First-principles data

Calculations on a Zn atom (bonded to 4 O; 2.78 Å from the defect) at an O vacancy holding two H (charge 0; as two H on metals; the missing O was bonded to 2 Ga and 1 Zn; nearest metals Zn at 1.8 Å, Ga at 2.0 Å, Ga at 2.2 Å, In at 3.6 Å and Zn at 3.7 Å) in a-InGaZnO4 model prepared by cooling at 270 K/ps with LAK on r²SCAN geometries (remark: such values missed their lab check; a learned potential made the glass; includes a lasting rearrangement of the glass) yield a ⁶⁷Zn NMR quadrupolar coupling parameter C_Q of -24.3 MHz.
With DLPNO-CCSD(T)/CBS//B3LYP-D4 plus ωB97M-V/SMD solvation, we obtain for the cleavage of the Ge–Ge bond in the Ge cluster model GeH2(GeH3)-GeH3 by aqueous OH⁻ (3 further explicit waters, etchant at 1 mol/L, direct path with no adduct) (remark: this method missed its lab check; the vibrations don't confirm a saddle) a ΔG(TS1) vs. separated reactants (Ge-O forms, Ge-Ge breaks, H transfer, 25 °C) of 95.9 kJ mol⁻¹.
Calculations on CH3CHO_ads on cobalt (0001) with detailed balance with unit sticking on rev-vdW-DF2 (remark: this method missed its lab check on binding energies) yield a log10 of the desorption rate constant in s⁻¹ at 200 °C of 8.0, a log10 of the desorption rate constant in s⁻¹ at 300 °C of 9.7 and a log10 of the desorption rate constant in s⁻¹ at 400 °C of 10.8.
Calculations on interstitial H near the interface of SiO2 on Si(110) (5.2 Å into the amorphous SiO2 from interface 2, bonded to 1 O at charge +1, bonded to 1 Si at charge -1) with HSE06 (remark: one site in one model; one charge is only metastable; this method missed its lab check; includes rebonding) yield a configuration-coordinate difference ΔQ between the +1 and -1 charge states of 7.9 amu^½ Å.
Calculations on the gas-phase dissociative electron attachment e⁻ + SnMeBr → SnBr + CH3⁻ with r²SCAN-D4//ωB97X-D3(BJ) (remark: not checked against measurements) yield a 0 K thermochemical threshold energy of 2.27 eV.
Calculations on polar orthorhombic (Pca21) ZrO2 with Ge on 6.25% of the cation sites (stress-free, one quasi-random Zr30Ge2O64 cell) with r²SCAN+rVV10 (remark: not checked against measurements) yield a Hill average of the bulk modulus, K_H of 193 GPa and a Hill shear modulus, G_H of 93 GPa.
With ωB97X-D3(BJ), we obtain for gaseous Pb(OH)4⁺ (doublet, cation of: tetrahydroxolead) a center-to-ligand d_min(Pb–O) of 1.989 Å, a center-to-ligand d_max(Pb–O) of 2.423 Å, a smallest angle between two Pb–O bonds at the same Pb atom of 91 degrees and a largest O–Pb–O bond angle of 122 degrees.
Calculations on HfCl4 adsorbed on a full inhibitor layer of acetic acid (bound by AcOH → C2H3O* + O* + ½ H2; 3.9 per nm²), less one molecule per cell, on bare Mo(110) (1.54 nm² cell) with optB88-vdW//r²SCAN+rVV10 (remark: not checked against measurements) yield a ΔE_ads for the molecularly adsorbed state (negative = stable) of -2.31 eV.
Calculations on the reaction OH* + H2 → H* + H2O on wurtzite CoO(0001) with 5.7 bridging OH per nm² (a model of native cobalt oxide) (1.40 nm² cell) with optB88-vdW//r²SCAN+rVV10 (remark: r2SCAN+rVV10 missed its lab check on barriers; this method nearly closes the oxide's gap) yield a surface reaction barrier starting from the adsorbed state of 0.32 eV and a TS energy relative to separated reactants of 0.24 eV.
Calculations on the Si-O bond-breaking reaction between the SiON model cluster Si(NH2)3-OSiH3 and water in aqueous solution (3 further explicit waters, in pure water, associative path) with PBE0-D3(BJ)/SMD//B3LYP-D4 (remark: this method missed its lab check; in ωB97M-V/SMD it lies below a neighboring minimum, so is no barrier from that side) yield a ΔG(TS2, 2 H transfers) vs. separated reactants at 25 °C of 57.0 kJ mol⁻¹.
Calculations on As incorporated on the Al sublattice in YAG (Y3Al5O12) (on the 16a site with 6 O neighbours at a mean 1.92 Å, with the pure elements as reservoirs) with rev-vdW-DF2 with HSE06 band edges (remark: not checked against measurements) yield a formation energy for E_F in the middle of the band gap of 6.32 eV and a most stable charge state with the Fermi level at midgap of 2 e.
With PBEsol, we obtain for Ta5 cluster adsorbed on the clean (-111) surface of monoclinic HfO2 (lowest form found, unreacted with the surface) (remark: the same calculation in r2SCAN+rVV10 missed its lab check) an energy per metal atom referenced to the bulk phase of the metal of 2.30 eV and a mean adsorption energy per atom relative to free atoms (positive = exothermic) of 6.63 eV.
With r2SCAN, we obtain for Fe incorporated on the Y sublattice in YAl3N4 in Cm (an ordered alloy) a number of unpaired electrons in the +2 charge state of 3, a number of unpaired electrons in the +1 charge state of 4, a number of unpaired electrons in the 0 charge state of 5, a number of unpaired electrons in the -1 charge state of 4, a m_loc(Fe), q = +2, PAW-sphere projection of 2.65 μ_B and a m_loc(Fe), q = +1, PAW-sphere projection of 3.31 μ_B.
Calculations on the asymmetric 35.4° grain boundary (1 -4 1)/(-11 -4 5) (Σ27) in L12 Al3Li with PBEsol + Landauer transport (remark: the same calculation in r2SCAN missed its lab check on pure metals' clean boundaries; a form of nearly equal energy has another resistance) yield an area-specific resistance of 0.712 fΩ m², a ⟨R⟩ for electrons impinging from the (1 -4 1) grain of 40.0 %, a ⟨R⟩ for electrons impinging from the (-11 -4 5) grain of 40.2 % and an area-normalised Landauer conductance, G/A of 0.5629 ×10¹⁵ S/m².
Calculations on the gas-phase dissociative electron attachment e⁻ + SiMe2(OSiMe3) → SiMe2 + OSiMe3⁻ with PBE0-D3(BJ)//ωB97X-D3(BJ) (remark: not checked against measurements) yield a 0 K thermochemical threshold energy of 1.84 eV.
Calculations on the reaction Si-H* + SiHCl3 → Si-SiHCl2* + HCl (ligand exchange on a hydrogen-ended surface) on H-saturated Si(100)-(2×1) dimer surface, one H per dimer atom (1.18 nm² cell) with transition-state theory on ωB97M-V//r²SCAN+rVV10 with a CCSD(T) cluster correction (remark: not checked against measurements) yield a decadic logarithm of the rate per available site in 1/s, from the gas phase over the barrier, at 1 Torr and 100 °C of -22.7, a decadic logarithm of the rate per available site in 1/s, from the gas phase over the barrier, at 1 Torr and 200 °C of -17.5, a decadic logarithm of the rate per available site in 1/s, from the gas phase over the barrier, at 1 Torr and 300 °C of -14.1, a decadic logarithm of the rate per available site in 1/s, from the gas phase over the barrier, at 1 Torr and 400 °C of -11.7, a lg(k/s⁻¹), adsorbed state → TS, at 100 °C of -15.6 and a lg(k/s⁻¹), adsorbed state → TS, at 200 °C of -9.6.